Formula  Space group  Method  Result  experiment
KHSiO3  Cmce  r²SCAN shifted to the HSE06 gap  static refractive index n(0) 1.53; optical dielectric constant 2.34; refractive index n (λ = 589 nm) 1.54; birefringence in the long-wavelength limit 0.053; Δn at 589 nm 0.054; Abbe number 79  KHSiO3 (phase not stated): refractive index 1.5 (at 589 nm, middle principal value), size of the birefringence 0.03 (at 589 nm)
TiCl4·5H2O  C2/c, no. 15  r²SCAN+rVV10 shifted to the HSE06 gap  static refractive index n(0) 1.76; optical dielectric constant 3.09; refractive index n (λ = 589 nm) 1.82; birefringence in the long-wavelength limit 0.086; Δn at 589 nm 0.106; Abbe number 17  -
BaCe2ZnP4  Cmcm, no. 63  r²SCAN+rVV10 shifted to the HSE06 gap  static refractive index n(0) 3.78; optical dielectric constant 14.3; refractive index n (λ = 589 nm) 3.76; birefringence in the long-wavelength limit 0.089; Δn at 589 nm 0.665; photon energy hν at the 1 per micron onset of direct absorption 1.14 eV  -
C9H12N2O2S  P21, no. 4  r²SCAN+rVV10 shifted to the HSE06 gap  static refractive index n(0) 1.70; optical dielectric constant 2.90; refractive index n (λ = 589 nm) 1.73; birefringence in the long-wavelength limit 0.107; Δn at 589 nm 0.120; Abbe number 33  -